## low-density a-InGaZnO₄ (ρ = 5.53 g/cm³), In atom (with a share of the trapped electrons; neighbours O at 2.16, 2.19 and 2.21 Å; nearest metal Zn at 2.99 Å; 2.16 Å from the defect) at an O vacancy holding one H (charge -1; as H on metal; the missing O was bonded to 1 In, 1 Ga and 2 Zn; nearest metals Ga at 1.9 Å, Zn at 2.0 Å, In at 2.2 Å, Zn at 2.7 Å and Ga at 3.5 Å)
r2SCAN ΔSCF results
remark: not checked against measurements; a learned potential made the glass; it may ionize in a larger cell; metals trap two of the electrons, and in HSE06 such forms are almost never as stable as charge +1; without the cell's charged background, about 0.2 eV higher per unit of positive charge
In 3d binding energy relative to the average for indium in the defect-free film: -1.03 eV

## amorphous indium zinc oxide with an atomic In:Zn ratio of 1:3, random atom, defect-free
r2SCAN ΔSCF results
remark: not checked against measurements; a learned potential made the glass
mean In 3d core-level binding-energy shift over 8 sites (relative to the In mean in the defect-free film): 0.01 eV
In 3d core-level shift (CLS) from the mean In 3d BE of the defect-free film, minimum across 8 sites: -0.27 eV
In 3d BE shift vs. the defect-free film's In mean (highest of 8 sites): 0.26 eV
1-standard-deviation spread of the In 3d XPS chemical shift over 8 sites: 0.17 eV
In 3d core-level shift (CLS) averaged over the 3 sites with 5 O as bonded neighbours and referenced to the mean In binding energy in the defect-free film: -0.04 eV
In 3d core-level shift (CLS) averaged over the 5 sites with 6 O as bonded neighbours and referenced to the mean In binding energy in the defect-free film: 0.05 eV

## c-In₂O₃, point defect Mo(In), charge +3, on the In site with 6 O at 2.13 to 2.23 Å, atom: In with 6 O at 2.13 to 2.42 Å, 3.5 Å from the defect
r2SCAN ΔSCF results
remark: such values missed their lab check, which had only other elements
In 3d XPS chemical shift vs. the equivalent site in the defect-free crystal: 1.19 eV
ΔEB(In 3d) relative to the perfect-crystal In site average: 1.15 eV
initial-state contribution to the In 3d core-level shift relative to the same site in the perfect crystal: 1.23 eV
final-state term of the In 3d CLS (referenced to the equivalent site in the defect-free bulk): -0.04 eV